- AlN(0001) with 0.75 F per top-layer Al atom, surface Al atom (bonded to F and 3 N; 1.7 Å below the adsorbate-free surface's top heavy atom; one of 3 alike) beside intact adsorbed AlMe3, adsorption density 1.00 nm⁻²: r2SCAN ΔSCF on r2SCAN+rVV10 geometries (remark: its lab check passed, but had no case like this; the slab has an unscreened polarization field; a bond of the surface opens) final-state component of the Al 2p3/2 CLS (referenced to the substrate line) 0.40 eV